r²SCAN run on Ga3PO7 in R3m (remark: doubtful) finished: lattice contribution to the thermal conductivity normal to the c axis at 300 K = 7.736 W m-1 K-1, c-axis lattice thermal conductivity at 300 K = 7.138 W m-1 K-1, isotopically pure lattice thermal conductivity κ_pure at 300 K, averaged over x, y and z = 7.568 W m-1 K-1